| formula | system | theory | remark | total cross section for ionization by electron impact at 12 eV [Å²] | total cross section for ionization by electron impact at 15 eV [Å²] | total cross section for ionization by electron impact at 20 eV [Å²] | total cross section for ionization by electron impact at 30 eV [Å²] | total cross section for ionization by electron impact at 50 eV [Å²] | total cross section for ionization by electron impact at 70 eV [Å²] |
|---|---|---|---|---|---|---|---|---|---|
| gaseous SbO2Br | name: bromodioxoantimony | binary-encounter-Bethe (BEB) theory on G0W0 levels//ωB97X-D3(BJ) | not checked against measurements | 0.0922 | 1.43 | 3.94 | 7.31 | 10.2 | 10.8 |